Simulation summary

NiTeSe4 in P-1 was studied in PBEsol+DMFT, where its largest paramagnetic-state d-shell local moment at long times equals 0.185 μB, its largest instantaneous d-shell magnetic moment equals 1.109 μB and its quasiparticle mass enhancement equals 1.161.

Within PBEsol+DMFT, MnCo in Pm$\bar{3}$m is found to have a largest paramagnetic-state d-shell local moment at long times of 3.241 μB and a largest instantaneous d-shell magnetic moment of 3.472 μB.

SnNiSc in P6$_3$mc was studied in PBEsol+DMFT, where its largest paramagnetic-state d-shell local moment at long times equals 0.098 μB, its largest instantaneous d-shell magnetic moment equals 0.993 μB and its quasiparticle mass enhancement equals 1.201.

GaCoMn$_4$ in C2/m was studied in PBEsol+DMFT, where its largest paramagnetic-state d-shell local moment at long times equals 1.635 μB, its largest instantaneous d-shell magnetic moment equals 2.517 μB and its quasiparticle mass enhancement equals 2.845.

NbPSe in Immm was studied in PBEsol+DMFT, where its largest paramagnetic-state d-shell local moment at long times equals 0.065 μB, its largest instantaneous d-shell magnetic moment equals 1.680 μB and its quasiparticle mass enhancement equals 1.071.

Within PBEsol+DMFT, TiPtS2Se2 in C2/m (on the lattice of SnPtS2Se2) is found to have a largest paramagnetic-state d-shell local moment at long times of 0.000 μB and a largest instantaneous d-shell magnetic moment of 1.412 μB.

Within PBEsol+DMFT, AlPdO$_2$ in R$\bar{3}$m is found to have a largest paramagnetic-state d-shell local moment at long times of 0.064 μB, a largest instantaneous d-shell magnetic moment of 0.878 μB and a quasiparticle mass enhancement of 1.231.

PtNbGe in P6$_3$mc was studied in PBEsol+DMFT, where its largest paramagnetic-state d-shell local moment at long times equals 0.228 μB, its largest instantaneous d-shell magnetic moment equals 1.745 μB and its quasiparticle mass enhancement equals 1.153.

Within PBEsol+DMFT, RhBaO$_6$I in P312 (strained +6.75% in shear between [11$\bar{2}$0] and [0001]) is found to have a largest paramagnetic-state d-shell local moment at long times of 0.000 μB and a largest instantaneous d-shell magnetic moment of 1.048 μB.

Within PBEsol+DMFT, Fe2CuAl3 in P4/mmm is found to have a largest paramagnetic-state d-shell local moment at long times of 0.336 μB, a largest instantaneous d-shell magnetic moment of 1.639 μB and a quasiparticle mass enhancement of 1.449.

Within PBEsol+DMFT, Cr$_2$LaSi$_2$C in P4/mmm is found to have a largest paramagnetic-state d-shell local moment at long times of 0.633 μB, a largest instantaneous d-shell magnetic moment of 1.991 μB and a quasiparticle mass enhancement of 1.638.

TiW$_2$Ta$_2$ in P$\bar{1}$ was studied in PBEsol+DMFT, where its largest paramagnetic-state d-shell local moment at long times equals 0.190 μB, its largest instantaneous d-shell magnetic moment equals 1.612 μB and its quasiparticle mass enhancement equals 1.066.